Calculated properties

Formula	Symmetry	System	Method	Result
MnP-type nickel monosilicide(010) surface	Pnma, no. 62	10.2 Å thick film	PBEsol	density of states within about 0.2 eV of the Fermi energy 0.358 states/eV per atom
rhombohedral ZrTiNTe$_{2}$	R3m, no. 160	-	PBE+D3(BJ)	density of states within about 0.2 eV of the Fermi energy 0.402 states/eV per atom
B2 ruthenium monosilicide(110) surface	-	6.2 Å thick film	PW91	density of states within about 0.2 eV of the Fermi energy 0.525 states/eV per atom
Hf2ZrC3	P-3m1	(10-10) surface, 5.7 Å film	optB88-vdW	density of states within about 0.2 eV of the Fermi energy 0.686 states/eV per atom
NbWS4	Cm	sheet, 1 layer	PBE	density of states within about 0.2 eV of the Fermi energy 0.457 states/eV per atom
TiN (titanium mononitride)	-	(001) surface plane, 6.4 Å thick film	PBE	density of states within about 0.2 eV of the Fermi energy 0.401 states/eV per atom
monoclinic PtTaS$_{3}$Se	Pm, no. 6	-	PBE+D3(BJ)	density of states within about 0.2 eV of the Fermi energy 0.559 states/eV per atom
Al$_{2}$Ti	-	(001)-cut slab, thickness: approx. 12 Å	PW91	density of states within about 0.2 eV of the Fermi energy 0.459 states/eV per atom
Au2AgSn	P-6m2	(11-20) surface, 6.2 Å film	LDA	density of states within about 0.2 eV of the Fermi energy 0.378 states/eV per atom
Au (gold)	-	(111) surface plane, 7.1 Å thick film	LDA (VWN)	density of states within about 0.2 eV of the Fermi energy 0.322 states/eV per atom
ZrSnSe4	P2/m	sheet, 1 layer	vdW-DF-cx	density of states within about 0.2 eV of the Fermi energy 0.206 states/eV per atom
CuFe	R-3m	(11-20) surface, 6.2 Å film	PBEsol	density of states within about 0.2 eV of the Fermi energy 0.871 states/eV per atom; spin polarisation near the Fermi level -62.12 %; maximum atom-resolved spin moment 2.830 Bohr magnetons
orthorhombic PdTiSi$_{2}$(010) surface	Pmc2$_{1}$, no. 26	9.5 Å thick film	AM05	density of states within about 0.2 eV of the Fermi energy 0.556 states/eV per atom
C54 titanium disilicide(001) surface	Fddd, no. 70	8.5 Å thick film	LDA	density of states within about 0.2 eV of the Fermi energy 0.743 states/eV per atom
monoclinic ordered Na$_{0.5}$Li$_{0.5}$TiO$_{2}$	C2/m, no. 12	-	PBEsol	density of states within about 0.2 eV of the Fermi energy 0.441 states/eV per atom
3R-niobium disulphide	-	two-dimensional (2D) nanosheet, 5-layer stack	LDA	density of states within about 0.2 eV of the Fermi energy 0.857 states/eV per atom